## diamond cubic silicon [Fd3̄m, no. 227], lattice vacancy complexed with F in an interstitial position, charge -1, spin 1, about C3v symmetry, nucleus: Si with 3 Si at 2.33 to 2.36 Å, with the most spin, mean of 3 alike
DFT-HSE06 results
remark: the isotropic part lacks core polarization
isotropic ²⁹Si hyperfine coupling a: -237 MHz
axial ²⁹Si hyperfine coupling b (A∥ = a + 2b): -19.5 MHz